DFT results

V2FeSe4(20-1) in Cm, outermost layer Se, subsurface Se and V, from the bulk band edges
functional: r2SCAN meta-GGA
ionization potential (IP): 5.25 eV

Ga2CuAsS2 in I-4m2, point defect V_S
functional: r2SCAN with HSE06 band edges
zero-phonon line (ZPL) for hole capture at q = -1: 0.60 eV
reorganization energy for hole capture by the q = -1 defect: 0.11 eV
emission peak energy for radiative hole capture in charge state -1: 0.49 eV
300 K emission peak width (FWHM) for capture of a VBM hole by the -1 charge state: 0.18 eV

BiLaOSe2 in P4/nmm, point defect V_O, in the growth that favours it most
functional: r2SCAN+rVV10 with HSE06 band edges
remark: further charges may be stable; By its imaginary polar vibration the perfect crystal would distort at 0 K, and these numbers are for the undistorted form
defect formation energy with EF halfway between the VBM and CBM: -0.30 eV

Ce2Pd2Cd in P4/mbm, (201) surface, ending in half a plane of Cd over Ce
functional: r2SCAN meta-GGA
local magnetic moment of the topmost Ce atoms: 1.09 μ_B

Ga2Sc(103) in Imma, outermost layer Sc, subsurface 2 Ga
functional: r2SCAN meta-GGA
direction-averaged surface stress (tensile positive): 1.5 N/m

clinoenstatite (MgSiO3) in P21/c, Al on Si's site, site 4e at 0.05 0.16 0.82, in the growth that favours it most
functional: r2SCAN with HSE06 band edges
ΔEf(q = +1) with the Fermi energy at the VBM: 2.55 eV
ΔEf(q = 0) with the Fermi energy at the VBM: 1.86 eV
ΔEf(q = -1) with the Fermi energy at the VBM: 3.37 eV

RhSrTeO6(10-12) in P-31c, outermost layer 4 O, subsurface RhTe
functional: r2SCAN meta-GGA
local magnetic moment of the topmost Rh atoms: 0.67 μ_B

ordered Hf0.5Zr0.5O2 in Pc, La_Hf-Ta_Hf complex, an ordered alloy
functional: PBE0
remark: some electrons of La_Hf–Ta_Hf(-3) may be the host's own; some electrons of La_Hf–Ta_Hf(-4) may be the host's own
(-3/-4) transition level above the valence band: 5.67 eV